tetragonal SnO was studied in DFT-PBE, where its electronic density of states near the Fermi level (within about 0.2 eV) equals 0.033 states/eV per atom.
Within rev-vdW-DF2, the (100) surface of Cu2GeTe3 (space group Imm2) (6.4 Å film) is found to have an electronic density of states near the Fermi level (within about 0.2 eV) of 0.738 states/eV per atom.
Pd(110) (5.6-Å-thick slab) was studied in DFT-PBE, where its specific surface energy equals 1.70 J/m². In the lab, Pd (fcc, Fm-3m) shows a mean surface energy of 2.1 J/m².
Within PET-OMat-S (machine-learned potential), Se (space group Pm-3m, No. 221) is found to have a modulus of rigidity (Hill average) of 4.16 GPa, an isotropic Young's modulus in the Voigt–Reuss–Hill (VRH) scheme of 12.17 GPa, an elastic constant C11 of 63.23 GPa, an elastic constant C12 of 52.87 GPa, an elastic constant C44 of 3.58 GPa and a Hill-averaged Poisson ratio of 0.464. In the lab, Se (amorphous) shows a shear modulus of 3.76 GPa (ultrasonic sound velocity), a Young's modulus of 10 GPa and a Poisson's ratio of 0.33.
Within DFT-PBEsol, Sc2CS(11-20) (space group P3m1, No. 156) (5.6-Å-thick slab) is found to have an electron affinity of 2.49 eV.
Within DFT-PBEsol, Li4NH(110) (space group I41/a, No. 88) (6.8-Å-thick slab) is found to have a computed electronic band gap of 1.82 eV.
Sn incorporated on the In sublattice in Pt2CuIn intermetallic (space group P4/mmm, No. 123) (x_Sn = 12.5%) was studied in WC, where its electronic density of states near the Fermi level (within about 0.4 eV) equals 0.279 states/eV per atom.
YGe2SbTe5 (space group P3m1, No. 156) was studied in DFT (LDA), where its computed widest gap in the density of states around E_F equals 0.468 eV and its computed gap between the highest occupied and lowest unoccupied levels equals 0.468 eV.
Fe6LiSiGe3 (space group R3m, No. 160) was studied in PW91 (remark: doubtful: it includes the strain energy of another functional's geometry), where its excess enthalpy over a mechanical mixture of R-3m LiFe6Ge4 and R-3m LiFe6Si4 equals -0.661 meV per atom.
Within PBE+D3(BJ), the (11-20) face of lithium aluminum sulfide LiAlS2 (space group R3m, No. 160) (9.5-Å-thick slab) is found to have a VBM depth below vacuum of 6.06 eV.
Pt2NiPd2 intermetallic (space group Cm, No. 8) was studied in PET-OMat-S (machine-learned potential), where its S-wave velocity of the polycrystalline material equals 1.926 km/s and its θ_D from the mean sound velocity equals 264.5 K.
Within WC, LiH2OBr (space group Cmcm, No. 63) is found to have a computed widest gap in the density of states around E_F of 4.491 eV and a computed gap between the highest occupied and lowest unoccupied levels of 4.491 eV.
A neutral vacancy on the Na sublattice (site 3 of 3) in sodium rhenium oxide Na5ReO6 (space group C2/m, No. 12) (vs. pure elements, 36 atoms/cell) was studied in DFT-PBEsol (remark: doubtful: it includes the strain energy of another functional's geometry), where its formation energy E_f equals 3.73 eV.
As substituting for S in a sheet of GaSBr (8.33% As) was studied in PBEsol+D3(BJ), where its computed widest gap in the density of states around E_F equals 0.797 eV and its computed gap between the highest occupied and lowest unoccupied levels equals 0.000 eV.
the lead titanium oxide PbTiO3 (space group Cmm2, No. 35) (biaxially strained by -0.5% in the (110) plane) was studied in DFT-PBEsol, where its unit-cell parameter a equals 5.453 Å, its unit cell dimension b equals 5.495 Å and its lattice parameter c equals 4.172 Å.
Within DFT-PBE, La4N2S3 (space group Pnnm, No. 58) is found to have a mean atomic volume of 24.1 Å^3/atom.
Within DFT-PBE, ordered Mg0.6Zn0.4O(100) (space group C2/m, No. 12) (17.5-Å-thick slab) is found to have a workfunction of 5.15 eV.
CuPt-ordered GaAs0.5Sb0.5(11-20) (space group R3m, No. 160) (6.3-Å-thick slab) was studied in DFT-PBEsol (remark: doubtful), where its electronic density of states near the Fermi level (within about 0.2 eV) equals 0.079 states/eV per atom.
Within TPSS, the (100) face of lanthanum lutetium oxide LaLuO3 (space group P21/m, No. 11) (11.9-Å-thick slab) is found to have a VBM depth below vacuum of 5.21 eV.
ordered Ge0.7Sn0.2Si0.1 (space group Imm2, No. 44) was studied in PET-OMat-S (machine-learned potential), where its modulus of rigidity (Hill average) equals 35.30 GPa, its isotropic Young's modulus in the Voigt–Reuss–Hill (VRH) scheme equals 86.33 GPa, its highest phonon frequency at q = 0 for the cell used in the calculation equals 340.7 cm-1, its excess enthalpy over a mechanical mixture of Cm Ge7Si3 and Cm Ge7Sn3 equals 16.16 meV per atom, its Hill-averaged Poisson ratio equals 0.223 and its Vickers hardness H_V from an empirical formula equals 5.330 GPa.
Within DFT-PBEsol, CaHfAs2 (space group R-3m) (under -0.5% of biaxial strain in the (0001) plane ({111} on the underlying cubic axes)) is found to have a unit-cell parameter a of 3.868 Å and a lattice parameter c of 20.25 Å.
Fe incorporated on the Ni sublattice in nickel oxide NiO (space group R-3m, No. 166) (1 out of 14) was studied in PBE+U, where its net magnetic moment of the simulation cell (spin only) equals 2 μ_B and its max. atomic spin moment m_s equals 3.519 μ_B.
Within DFT-PBE, Ge (space group R-3m) (under +2% of biaxial strain in the (111) plane) is found to have a unit-cell parameter a of 4.153 Å and a lattice parameter c of 9.911 Å.
Within EAM (force field), Cu3Au-type AuAg3 is found to have a modulus of rigidity (Hill average) of 34.32 GPa, an isotropic Young's modulus in the Voigt–Reuss–Hill (VRH) scheme of 93.48 GPa and a mixing energy relative to Ag and Au in the Fm-3m structure of 10.36 meV per atom.
A free-standing 2D crystal of Janus PtSSe (space group P3m1, No. 156) (thickness of 2 layers) was studied in PBE+D3(BJ) (remark: doubtful), where its VBM depth below vacuum equals 4.59 eV.
Within DFT (LDA), the (11-20) face of lead silicide Pb3Si5 (space group R3m, No. 160) (6.4-Å-thick slab) (remark: doubtful: it includes the strain energy of another functional's geometry) is found to have a specific surface energy of 0.68 J/m².
In incorporated on the Ti sublattice in ordered Hf0.5Ti0.5O2 (space group Pmc21, No. 26) (1 out of 4) was studied in SevenNet-l3i5 (machine-learned potential), where its substitutional energy equals 5.95 eV.
A (110) surface slab of NaTl intermetallic (approx. thickness 8 Å, Cd instead of the outermost Na) was studied in DFT-PBE, where its mean distance to the closest neighbouring atom equals 3.288 Å, its thickness excluding van der Waals radii equals 6.054 Å and its minimum distance d_min from a substitution site to any atom in the rest of the slab equals 3.225 Å.
Within DFT (r2SCAN), HInO2(100) (space group Pmn21, No. 31) (10.0-Å-thick slab) is found to have an electron affinity of 4.54 eV.
GaIn5P3As3 (space group P31m, No. 157) was studied in PET-OMat-S (machine-learned potential), where its modulus of rigidity (Hill average) equals 29.15 GPa, its isotropic Young's modulus in the Voigt–Reuss–Hill (VRH) scheme equals 74.09 GPa, its highest phonon frequency at q = 0 for the cell used in the calculation equals 307.4 cm-1, its excess enthalpy over a mechanical mixture of P3m1 In2PAs and P3m1 Ga2PAs equals 10.96 meV per atom, its Hill-averaged Poisson ratio equals 0.271 and its Vickers hardness H_V from an empirical formula equals 4.402 GPa.
the gallium indium oxide GaInO3 (space group R-3, No. 148) was studied in PBE+D4, where its computed electronic band gap equals 1.81 eV. In experiments on GaInO3 (β-Ga2O3 type, C2/m), the band gap is 3.3 eV (approximate).
Sb substituting for Cd in Pb3CdTe4 (space group R-3m) (1 in 4) was studied in DFT-PBEsol, where its unit-cell parameter a equals 4.471 Å, its lattice parameter c equals 44.22 Å, its avg. dopant–NN distance (6 neighbors) equals 3.078 Å and its change in average atomic volume equals 0.685 %.